Simulation summary

- two-atom system of uncharged Cl and Ti in free space, zero of energy at infinitely separated atoms, lowest electronic state obtained: scalar-relativistic PBE0 (remark: not checked against measurements) V(r = 1.8 Å) -2.241 eV, V(r = 2 Å) -4.067 eV
- two-atom system of uncharged He and Mn in free space, zero of energy at infinitely separated atoms, lowest electronic state obtained: scalar-relativistic CCSD(T) (remark: not checked against measurements) V(r = 0.6 Å) 73.91 eV, V(r = 0.7 Å) 46.46 eV, V(r = 0.8 Å) 29.98 eV, V(r = 0.9 Å) 19.54 eV, V(r = 1 Å) 13.02 eV, V(r = 1.1 Å) 8.992 eV
- two-atom system of uncharged Mg and Ir in free space, zero of energy at infinitely separated atoms, lowest electronic state obtained: scalar-relativistic Hartree-Fock (remark: not checked against measurements; lacks spin-orbit coupling, which matters here) V(r = 1.5 Å) 14.16 eV, V(r = 1.6 Å) 9.670 eV, V(r = 1.8 Å) 4.366 eV, V(r = 2 Å) 1.641 eV, V(r = 2.2 Å) 0.315 eV
- Mg + Mg system (two neutral atoms in free space), zero of energy at infinitely separated atoms, lowest electronic state obtained: scalar-relativistic Hartree-Fock (remark: not checked against measurements) V(r = 2.4 Å) 1.444 eV, V(r = 2.6 Å) 0.870 eV, V(r = 2.8 Å) 0.537 eV, V(r = 3 Å) 0.348 eV, V(r = 3.25 Å) 0.219 eV
- an isolated pair of neutral Ag and Ir atoms, lowest electronic state found, relative to the separate atoms: scalar-relativistic MP2 (remark: not checked against measurements; lacks spin-orbit coupling, which matters here) V(r = 1.1 Å) 169.0 eV, V(r = 1.2 Å) 108.3 eV, V(r = 1.3 Å) 69.33 eV, V(r = 1.4 Å) 43.91 eV, V(r = 1.5 Å) 27.57 eV, V(r = 1.6 Å) 17.09 eV
- two-atom system of uncharged Cu and Pd in free space, zero of energy at infinitely separated atoms, lowest electronic state obtained: scalar-relativistic LDA (remark: not checked against measurements) V(r = 2.2 Å) -2.354 eV
- two-atom system of uncharged P and Tl in free space, zero of energy at infinitely separated atoms, lowest electronic state obtained: scalar-relativistic CCSD(T) (remark: not checked against measurements; lacks spin-orbit coupling, which matters here) V(r = 1 Å) 140.7 eV, V(r = 1.1 Å) 89.81 eV, V(r = 1.2 Å) 58.21 eV, V(r = 1.3 Å) 37.96 eV, V(r = 1.4 Å) 24.63 eV, V(r = 1.5 Å) 15.72 eV
- two-atom system of uncharged N and O in free space, zero of energy at infinitely separated atoms, lowest electronic state obtained: scalar-relativistic LDA (remark: not checked against measurements) V(r = 0.6 Å) 66.03 eV, V(r = 0.7 Å) 27.05 eV, V(r = 0.8 Å) 7.298 eV, V(r = 0.9 Å) -2.585 eV, V(r = 1 Å) -6.999 eV